Cu2Pd2O3 (I41/amd, No. 141), temperature: 300 by Boltzmann equation in PET-MAD, on a structure that the potential relaxed and DFT didn't -> mean free path above which phonons carry half of the heat at 300 K (Boltzmann transport, machine-learned potential) 36.6 nm, aa component of the lattice thermal conductivity tensor at 300 K (phonon Boltzmann equation, ML interatomic potential) 14.78 W/m-K, BTE-calculated LTC along the b axis at 300 K using a machine-learning force field (MLFF) 14.78 W/m-K, κ_ph ∥ c (300 K, BTE, ML potential) 10.55 W/m-K